Simulation summary

| Crystal | Symmetry | Method | Result |
|---|---|---|---|
| Ba₃Au₄In₄ | No. 217 | r²SCAN | avg. Bader vol. (Ba) 30.5 Å^3; avg. Bader vol. (Au) 34.4 Å^3; avg. Bader vol. (In) 24.1 Å^3 |
| Ta3Nb2Pt | P4/mmm | r²SCAN | avg. Bader vol. (Ta) 16.9 Å^3; avg. Bader vol. (Nb) 16.6 Å^3; avg. Bader vol. (Pt) 21.4 Å^3 |